| compound | space group | system | functional | result |
|---|---|---|---|---|
| 2H-LiNbS2 | P63/mmc | temperature: 300, bands: hse06, carriers: holes, doping: 19 | r2SCAN's bands fitted to HSE06's (with spin-orbit coupling) | bandgap of the input band structure (HSE06 with SOC) 1.14 eV |
| ThAsBr | Pmmn, #59 | - | r2SCAN+rVV10 | atomic volume 33 Å3/atom |
| half-Heusler SnPtMg | - | - | r2SCAN meta-GGA | formation energy from the elements -0.7 eV/atom |
| ZnLi2S2 | P-4m2, #115 | - | r2SCAN+rVV10, averaged at 300 K | ⟨m_h*⟩ 0.85 m_0 |